r2SCAN+rVV10 run on CsZnCmS3 in Cmcm, No. 63 finished: Vzz at the Cs nucleus = 5.73 ×10²¹ V/m², electric field gradient asymmetry η at the cesium nucleus = 0.55, magnitude of CQ(Cs) = 0.475 MHz, max. NQR freq. (Cs) = 0.099 MHz, Vzz at the Zn nucleus = -5.01 ×10²¹ V/m², electric field gradient asymmetry η at the zinc nucleus = 0.05
r²SCAN run on Pd3In2 in P63/mmc, No. 194 finished: Vzz at the Pd nucleus = -7.11 ×10²¹ V/m², electric field gradient asymmetry η at the palladium nucleus = 0.59, magnitude of CQ(Pd) = 113 MHz, max. NQR freq. (Pd) = 32.1 MHz
r2SCAN+rVV10 run on C4H6FKN2O6S in P-1, No. 2 finished: Vzz at the K nucleus = 1.38 ×10²¹ V/m², electric field gradient asymmetry η at the potassium nucleus = 0.95, magnitude of CQ(K) = 2.02 MHz, max. NQR freq. (K) = 1.15 MHz, Vzz at the S nucleus = 1.19 ×10²¹ V/m², electric field gradient asymmetry η at the sulfur nucleus = 0.99
r²SCAN run on LaRhGeN in P4/nmm, No. 129 finished: Vzz at the N nucleus = 0.55 ×10²¹ V/m², electric field gradient asymmetry η at the nitrogen nucleus = 0.00, magnitude of CQ(N) = 0.273 MHz, max. NQR freq. (N) = 0.205 MHz